Calculated properties

crystal, system, theory, remark, C44 [GPa], C55 [GPa], C66 [GPa]
"Sc,Ta-codoped polar orthorhombic HfO2 (Pca2₁) with 12.5% Sc and 12.5% Ta on the cation sites", "cell and ions relaxed to zero stress, single Hf24Sc4Ta4O64 SQS cell, single-domain state, 1 along the long axis, 3 along P measured from the fluorite phase", r2SCAN, not checked against measurements, 93, 88, 131
"Lu,Ta-codoped polar orthorhombic Hf0.5Zr0.5O2 (Pca2₁) with 12.5% Lu and 12.5% Ta on the cation sites", "cell and ions relaxed to zero stress, single Hf12Zr12Lu4Ta4O64 SQS cell, single-domain state, 1 along the long axis, 3 along P measured from the fluorite phase", r2SCAN+rVV10, not checked against measurements, 90, 90, 130
"indium-doped ZrO2 in the polar Pca2_1 phase, In on 6.25% of cation sites with compensating V_O on 1.56% of O sites", "(001) film, 0% biaxial strain, Zr30In2O63 SQS cell, single domain, axis 1 = long axis, axis 3 ∥ P (fluorite reference)", PBEsol, not checked against measurements, 76, 75, 106
"samarium-doped ZrO2 in the polar Pca2_1 phase, Sm on 18.8% of cation sites with compensating V_O on 4.69% of O sites", "cell and ions relaxed to zero stress, single Zr26Sm6O61 SQS cell, single-domain state, 1 along the long axis, 3 along P measured from the fluorite phase", r2SCAN, not checked against measurements; the polar phase is strongly distorted, 64, 54, 67
"Sr,Ta-codoped polar orthorhombic ZrO2 (Pca2₁) with 3.12% Sr and 6.25% Ta on the cation sites", "cell and ions relaxed to zero stress, single Zr29Ta2SrO64 SQS cell, single-domain state, 1 along the long axis, 3 along P measured from the fluorite phase", PBEsol, not checked against measurements, 79, 81, 117
polar o-Hf0.5Zr0.5O2 co-doped with cation-site V (12.5%) and anion-site N (6.25%), "cell and ions relaxed to zero stress, single Hf14Zr14V4O60N4 SQS cell, single-domain state, 1 along the long axis, 3 along P measured from the fluorite phase", HSE06, not checked against measurements; the polar phase is strongly distorted, 77, 30, 82
"gadolinium-doped Hf0.5Zr0.5O2 in the polar Pca2_1 phase, Gd on 18.8% of cation sites with compensating V_O on 4.69% of O sites", "cell and ions relaxed to zero stress, single Hf13Zr13Gd6O61 SQS cell, single-domain state, 1 along the long axis, 3 along P measured from the fluorite phase", r2SCAN, not checked against measurements; the polar phase is strongly distorted; a more distorted form of the stress-free polar phase is lower, 60, 64, 78
polar o-phase of ZrO2 (Pca2₁), "single-domain (001) epitaxial film at +2% in-plane biaxial strain, 1 ∥ long axis, 3 ∥ polarization defined relative to the fluorite phase", LDA, not checked against measurements, 84, 81, 111
polar orthorhombic (Pca21) HfO2 with Gd on 6.25% of the cation sites and Nb on 6.25% of the cation sites, "stress-free, one quasi-random Hf28Gd2Nb2O64 cell, single domain, axis 1 the long one and 3 along the polarization as counted from fluorite", r2SCAN, not checked against measurements, 91, 86, 128
"zinc-doped ZrO2 in the polar Pca2_1 phase, Zn on 3.12% of cation sites with compensating V_O on 1.56% of O sites", "(111) film, -2% biaxial strain, Zr31ZnO63 SQS cell, single domain, axis 1 = long axis, axis 3 ∥ P (fluorite reference)", r2SCAN+rVV10, not checked against measurements, 83, 87, 122
"strontium-doped ZrO2 in the polar Pca2_1 phase, Sr on 3.12% of cation sites with compensating V_O on 1.56% of O sites", "(111) film, 0% biaxial strain, Zr31SrO63 SQS cell, single domain, axis 1 = long axis, axis 3 ∥ P (fluorite reference)", r2SCAN, not checked against measurements, 82, 76, 108
ZrO2 (Pca2₁) doped with Ti at 25% of the cation sublattice, "cell and ions relaxed to zero stress, single Zr24Ti8O64 SQS cell, single-domain state, 1 along the long axis, 3 along P measured from the fluorite phase", LDA, not checked against measurements, 77, 76, 119